Simulation summary

amorphous SiO2 with 4.1×10¹⁴ OH/cm², reaction O-[C3H9Si]* + Ru(EtCp)(dmpd) → O-Ru(EtCp)* + [C3H9Si]dmpd (Ru(EtCp)(dmpd) = (2,4-dimethylpentadienyl)(ethylcyclopentadienyl)ruthenium) at a full inhibitor layer of (dimethylamino)trimethylsilane (bound by SiMe3(NMe2) + H* → SiC3H9* + C2H7N; 2.8 per nm²), less one molecule per cell,, 1.45 nm² cell | rev-vdW-DF2//r2SCAN+rVV10 (remark: not checked against measurements; a higher saddle may lie on the way; from a constrained structure, not a true saddle; one patch of a glass that a learned potential made; the slab has a lower form) | transition-state energy (relative to the separated reactants) 2.17 eV | activation barrier (from the adsorbed state) 2.87 eV
amorphous oxide with a metal composition of In:Ga:Zn = 2:2:1, 14 Zn atoms, defect-free, quenched sample 3 | r2SCAN (remark: not checked against measurements; a learned potential made the glass) | mean initial-state Zn 1s binding-energy shift (of the 8 bonded to 4 O, relative to the mean of all) -0.08 eV | mean initial-state Zn 1s binding-energy shift (of the 3 bonded to 5 O, relative to the mean of all) -0.05 eV
GaAs, H_i-Vac_Ga, charge 0, spin 1, about Cs symmetry, nucleus: Ga with 4 As at 2.44 to 2.47 Å, 2.44 Å from the atom with the most spin, mean of 2 alike | PBEsol on HSE06 geometries (remark: the ground state is unsure; not a gapped ground state in this method) | net spin on the atom (in its Voronoi cell) 0.012 electrons
diffusion of the Si self-interstitial along the coincidence interface of B20 CoSi(001) with Ru(0001), matched at 5:15 surface cells, rotated by 11.6°, Ru strained by 2.5% and -1.4% | PBEsol (remark: the same calculation in r2SCAN missed its lab check; an idealized interface; not relaxed in its magnetic state; the defect's lowest form includes an antisite, and might come apart; the interface was relaxed in a higher electronic state) | migration barrier in the easiest direction minus the bulk's 1.26 eV | migration barrier in the easiest direction minus the bulk's, plus the segregation energy -3.71 eV
amorphous SiOₓ with x = 1.75 (modelled as Si40O70), reaction Si-O + H2O → Si-OH + H-O of one molecule with one Si-O bond, at one 1.62 Å bond picked as typical, with the attacked Si bonded to 4 O, and the leaving O to 2 Si at an angle of 127° to the bond | r2SCAN+rVV10 (remark: this method missed its lab check on reaction energies; the glass is a bond-switching model) | reaction energy (from the free gas and the empty glass, negative if favourable) 0.53 eV
RhAl (Pm-3m), O trapped at a vacancy of Al, O next to 4 Al and 1 Rh, one Rh atom moved from its own site to a site of Al | r2SCAN (remark: rough, from a coarse k-mesh) | relaxation volume 0.3 Å³
HfO2/Si(001) stack, O vacancy (charge +1; spin moment 1 μB; 0.9 Å into the amorphous HfO2 from the interface; nearest its centre are Si at 1.7 Å, Hf at 2.0 Å and O at 2.4 Å) in a stack | PBEsol on HSE06 geometries (remark: atoms' shifts narrowly missed their lab check; one small model of the interface) | initial-state Si 2p binding-energy shift caused by the defect (one atom 1.7 Å from the defect's centre) 0.20 eV | initial-state Hf 4f binding-energy shift caused by the defect (one atom 2.0 Å from the defect's centre) 0.46 eV | initial-state O 1s binding-energy shift caused by the defect (one atom 2.4 Å from the defect's centre) 0.12 eV | initial-state O 1s binding-energy shift caused by the defect (one atom 2.6 Å from the defect's centre, the lower in value of 2 sorts there) 0.27 eV | initial-state O 1s binding-energy shift caused by the defect (one atom 2.6 Å from the defect's centre, the higher in value of 2 sorts there) 0.37 eV | initial-state O 1s binding-energy shift caused by the defect (one atom 3.0 Å from the defect's centre) 0.29 eV
amorphous InGaZnO4 (cooled at 270 K/ps), O atom (neighbours Ga at 1.78 Å (which has 4 O), Zn at 1.94 Å (4 O), Zn at 2.00 Å (3 O); 2.73 Å from the defect) at an O vacancy holding one H (charge +1; as H on metal; the missing O was bonded to 1 In, 1 Ga and 2 Zn; nearest metals Zn at 1.6 Å, In at 2.2 Å, Zn at 2.6 Å, Ga at 3.1 Å and In at 3.4 Å) | HSE06 ΔSCF on r2SCAN geometries (remark: not checked against measurements; a learned potential made the glass; includes a lasting rearrangement of the glass; without the cell's charged background, about 0.2 eV higher per unit of positive charge) | core-level O 1s binding-energy shift (relative to its element's mean in the defect-free film) -0.19 eV
ferroelectric orthorhombic HfO2, H_i-Si_Hf, in its lowest form at each charge | DD-r2SCAN (remark: not checked against measurements) | lowest principal value of the elastic dipole (positive if it expands the crystal) (charge +1, Fermi level at the valence band top) -14.9 eV | middle principal value of the elastic dipole (positive if it expands the crystal) (charge +1, Fermi level at the valence band top) -4.3 eV | highest principal value of the elastic dipole (positive if it expands the crystal) (charge +1, Fermi level at the valence band top) 10.0 eV
amorphous oxide with a metal composition of In:Ga:Zn = 1:3:2, O atom (bonded to 1 Ga and 2 Zn; 3.33 Å from the defect) at an O vacancy (charge +2; the missing O was bonded to 3 Ga; nearest metals Ga at 1.7 Å, Ga at 1.9 Å, Zn at 3.1 Å, Zn at 3.3 Å and Ga at 3.4 Å) | r2SCAN (remark: such values missed their lab check; a learned potential made the glass; includes a lasting rearrangement of the glass) | quadrupole coupling C_Q of ¹⁷O 4.36 MHz | field-gradient asymmetry η 0.58
silicon dangling bond with two Si neighbors and one O neighbor, near the interface of a ZrO2/SiO2 bilayer on Si(001), 0.5 Å into the Si from interface 4, the lower (001) face of Si against SiO2 | HSE06 (remark: one site in one model; this method failed its lab check) | transition level above valence band of Si (+1/0) 0.26 eV | transition level below conduction band of Si (+1/0) 0.87 eV | transition level above valence band of amorphous ZrO2 (+1/0) 3.55 eV | transition level below conduction band of amorphous ZrO2 (+1/0) 1.51 eV | transition level above valence band of amorphous SiO2 (+1/0) 4.02 eV | transition level below conduction band of amorphous SiO2 (+1/0) 3.45 eV
gas-phase electron-impact dissociative ionization e + TeHCl → TeH⁺ + Cl + 2e | r2SCAN-D4//ωB97X-D3(BJ) (remark: not checked against measurements) | thermochemical threshold energy at 0 K 11.54 eV
the gas-phase reaction Zr(NMe2)4(PH3) → Zr(NMe2)4 + PH3 | ωB97M-V//PBE0-D3(BJ) (remark: not checked against measurements) | bond dissociation enthalpy at 298 K 16.7 kJ/mol | Gibbs energy of reaction at 298 K and 1 bar -27 kJ/mol | Gibbs energy of reaction at 500 K and 1 bar -58 kJ/mol | Gibbs energy of reaction at 700 K and 1 bar -87 kJ/mol
a-Al2O3 with OH coverage of 7.2 nm⁻², C atom (bonded to 2 H and 2 F) of intact adsorbed CH2F2, coverage 0.90 per nm² | r2SCAN ΔSCF on r2SCAN+rVV10 geometries (remark: not checked against measurements; one small patch, and a learned potential made the glass; the surface is metastable, as it has a lower form) | initial-state part of the C 1s shift (relative to C bonded to 2 H and 2 F in gaseous CH2F2) 0.64 eV
isolated Cl atom on a single MoS2 layer | HSE06+D3(BJ)//r2SCAN+rVV10 (remark: not checked against measurements) | adsorption energy from the free atom (negative if bound) -0.802 eV
CH2 on an otherwise clean Mo(110) surface, coverage 0.89 per nm², intact | RPBE (remark: the same calculation in r2SCAN+rVV10 missed its lab check) | adsorption energy (negative if bound) -4.31 eV